First-principles data

1. monoclinic hafnium(IV) oxide (P2_1/c), nitrogen incorporated on the oxygen sublattice paired with a hydrogen interstitial, O site with 3 Hf ligands, mean bond length 2.08 Å, net spin moment 1 μB when the charge is +3 and 0 μB when it is +2, metastable geometry at charge +3: r2SCAN meta-GGA (remark: it has rearranged away from the named sites; one charge is never the lowest (negative U); the pair isn't bound at some charges; one charge would lose its carrier to a band; such barriers missed their lab check, and real ones can be far lower) classical electron trapping barrier from configuration-coordinate potential energy curves, defect charge +3 before capture 2.40 eV